Computed values

When the (010) orthorhombic CaPb2Te3 surface (space group #71) (9.6 Å thin film) is calculated with LDA, the EA is 3.89 eV.